Simulation summary

Task: estimate the r2SCAN ΔSCF on r2SCAN+rVV10 geometries result for an F atom (bonded to N; one of 3 alike) of intact adsorbed NF3 on pristine molybdenum (110) substrate (at a coverage of 0.89/nm²) (remark: not checked against measurements; at best metastable, as a reacted form is lower).
Answer: F 1s XPS chemical shift referenced to F bonded to N in the free NF3 molecule after addition of the adsorbate-free surface's work function -4.13 eV, F 1s XPS shift due to initial-state effects, relative to N-bound F in NF3 vapor, after adding the work function of the surface without adsorbate 0.50 eV and final-state effect on the F 1s core-electron binding energy shift from F bonded to N in gaseous NF3, with energy scales aligned by adding the adsorbate-free surface's work function -4.63 eV

Q: What does RPBE ΔSCF on r2SCAN+rVV10 geometries give for an F atom (bonded to Ta; one of 4 alike) of intact adsorbed TaF5 on O(2×2)/Ru(0001) surface with hcp-site O at 1/4 ML coverage (at a coverage of 0.99/nm²) (remark: not checked against measurements)?
A: The ΔEB(F 1s) vs. TaF5(g) (F bound to Ta, 1.84 Å from its heavy neighbor) after adding the work function Φ of the adsorbate-free surface is -3.73 eV.